First-principles data

| crystal | space group | case | functional | remark | result |
|---|---|---|---|---|---|
| Ga2CuLiS4 | I-4, tetragonal | - | ensemble Monte Carlo (on r2SCAN's valleys corrected by HSE06) | - | mean velocity of electrons over their first 50 nm at 100 kV/cm 1.72 10⁷ cm/s; drift velocity of electrons at 100 kV/cm 1.45 10⁷ cm/s |
| Cu2CdSiSe4 | I-42m | - | ensemble Monte Carlo (on r2SCAN's valleys corrected by HSE06) | - | mean velocity of electrons over their first 50 nm at 100 kV/cm 3.58 10⁷ cm/s; drift velocity of electrons at 100 kV/cm 0.78 10⁷ cm/s |
| ZnLaCsTe3 | Cmcm, orthorhombic | bands: r2scan, direction: fastest, kelvin: 300, field: 100, length: 50 | Monte Carlo on r2SCAN's valleys | with couplings borrowed from higher states | mean velocity of electrons over their first 50 nm at 100 kV/cm 0.58 10⁷ cm/s; electron mobility along the field by Monte Carlo 65 cm²/(V s) |
| Ga2GeS | I-42d, tetragonal | bands: hse06, direction: fastest, kelvin: 300, field: 100, length: 50, deformation: 1.5 | ensemble Monte Carlo (on r2SCAN's valleys corrected by HSE06, with an input set by hand) | with an input chosen by hand | mean velocity of electrons over their first 50 nm at 100 kV/cm 3.90 10⁷ cm/s; electron mobility along the field by Monte Carlo 3000 cm²/(V s) |
| MgAg2SiS4 | I-42m, tetragonal | - | ensemble Monte Carlo (on r2SCAN's valleys corrected by HSE06) | - | mean velocity of electrons over their first 50 nm at 100 kV/cm 1.79 10⁷ cm/s; drift velocity of electrons at 100 kV/cm 1.76 10⁷ cm/s |
| Zn2CdMgSe4 | I-42m, tetragonal | - | ensemble Monte Carlo (on r2SCAN's valleys corrected by HSE06) | - | mean velocity of electrons over their first 50 nm at 100 kV/cm 2.93 10⁷ cm/s; drift velocity of electrons at 100 kV/cm 1.09 10⁷ cm/s |
| chalcopyrite LiInSe2 | I-42d | - | ensemble Monte Carlo (on r2SCAN's valleys corrected by HSE06) | - | mean velocity of electrons over their first 50 nm at 100 kV/cm 1.67 10⁷ cm/s; drift velocity of electrons at 100 kV/cm 1.29 10⁷ cm/s |
| AlNaS2 | I-42d, tetragonal | bands: hse06, direction: fastest, kelvin: 300, field: 100, length: 50, screening: 0.04 | ensemble Monte Carlo (on r2SCAN's valleys corrected by HSE06, with an input set by hand) | with an input chosen by hand | mean velocity of electrons over their first 50 nm at 100 kV/cm 1.62 10⁷ cm/s; electron mobility along the field by Monte Carlo 360 cm²/(V s) |
| Ag2GeSeS2 | Cc, monoclinic | bands: hse06, direction: fastest, kelvin: 300, field: 100, length: 50 | ensemble Monte Carlo (on r2SCAN's valleys corrected by HSE06) | - | mean velocity of electrons over their first 50 nm at 100 kV/cm 2.76 10⁷ cm/s; electron mobility along the field by Monte Carlo 930 cm²/(V s) |
| BeHgSe2 | I-42d, tetragonal | bands: hse06, direction: fastest, kelvin: 300, field: 100, length: 50 | ensemble Monte Carlo (on r2SCAN's valleys corrected by HSE06) | - | mean velocity of electrons over their first 50 nm at 100 kV/cm 2.67 10⁷ cm/s; electron mobility along the field by Monte Carlo 500 cm²/(V s) |